We ran EV93 on the (11$\bar{2}$0) Cs$_2$SiH$_6$ surface (P$\bar{3}$m1, trigonal) (film thickness 11.5 Å) and found that its conduction band minimum below the vacuum level is 1.80 eV.